PtSiS3 (space group C2/m), (401) surface plane / r²SCAN+rVV10 / surface energy 0.18 J/m²
MnS (space group P63/mmc), (20-21) surface plane / r²SCAN+U / surface energy 0.74 J/m²
TcBe3 (space group Pm-3m), (100) surface plane / r2SCAN / surface energy 2.56 J/m²
ScSbTe2I2 (space group C2/m), (20-1) surface plane / r²SCAN+D4 / surface energy 0.13 J/m²
AgGeSbS3 (space group P21/c), (101) surface / r2SCAN / surface energy 0.19 J/m²
S (space group R-3), (14-50) surface plane / r²SCAN+rVV10 / surface energy 0.19 J/m²
Sc2C3 (space group I-43d), (310) surface plane / r2SCAN / surface energy 1.10 J/m²
Ag2Zn2ThSiO4(AsO4)2 (space group C2/c), (10-1) surface / r2SCAN / surface energy 0.60 J/m²
Pb2GeTa4O13 (space group P21), (110) surface plane / r2SCAN / surface energy 0.91 J/m²
Cu3Ge18O32 (space group Cm), (100) surface / r2SCAN / surface energy 0.29 J/m²
Ba3HfTa2Se9 (space group P63/mmc), (10-11) surface plane / r²SCAN+U / surface energy 0.46 J/m²
CsKZn2As2 (space group P-3m1), (11-23) surface plane / r²SCAN+rVV10 (remark: perhaps lowered by a distortion) / surface energy 0.52 J/m²
Cd4SbP3 (space group Pc), (010) surface / r2SCAN / surface energy 0.54 J/m²
Zr2CN (space group P63/mmc), (20-23) surface plane / r2SCAN / surface energy 2.23 J/m²
TlPb2InSe4 (space group Cmmm), (110) surface plane / r2SCAN / surface energy 0.26 J/m²
K5InSe4 (space group Pmn21), (230) surface / r²SCAN+rVV10 / surface energy 0.29 J/m²
CaNi5O10 (space group C2/m), (011) surface / r2SCAN / surface energy 1.14 J/m²
LaNdRhIrO6 (space group P21), (001) surface / r2SCAN / surface energy 1.69 J/m²
Ru2HfGa (space group Fm-3m), (110) surface / r2SCAN / surface energy 2.12 J/m²
TiO2 (space group P-31m), (10-11) surface / r2SCAN / surface energy 0.94 J/m² [measured: TiO2 (rutile, P42/mnm): mean surface energy = 2.2 J/m² (calorimetry)]
D03 Cu3Al, (211) surface plane / r2SCAN / surface energy 1.65 J/m²
Hf5Ge3B (space group P63/mcm), (21-30) surface plane / r2SCAN / surface energy 1.93 J/m²
Lu5Ir3 (space group P63/mcm), (0001) surface plane, another cut of the same face / r2SCAN / surface energy 1.15 J/m²
CuAu2NbTeSe3 (space group Cm), (010) surface / r2SCAN / surface energy 0.43 J/m²
Hf3TiNi4Ge4 (space group I-42m), (102) surface, no spin / r2SCAN / surface energy 2.37 J/m²
half-Heusler ScNiSb (space group F-43m), (100) surface, no spin / r2SCAN (remark: may be polar) / surface energy 1.58 J/m²
PtHg (space group P4/mmm), (210) surface / r2SCAN / surface energy 0.87 J/m²
KVO3 (space group Pbcm), (120) surface plane / r²SCAN+U / surface energy 0.27 J/m²
MgCu2Si2 (space group I4/mmm), (114) surface plane / PBEsol / surface energy 1.22 J/m²
Ag3TaSe2S2 (space group Pmn21), (230) surface plane / r²SCAN+rVV10 (remark: perhaps lowered by a distortion) / surface energy 0.28 J/m²
Sc3B4S (space group R-3m), (01-18) surface plane / r2SCAN / surface energy 1.56 J/m²
InGaTeO6 (space group P312), (10-10) surface plane / r2SCAN / surface energy 1.37 J/m²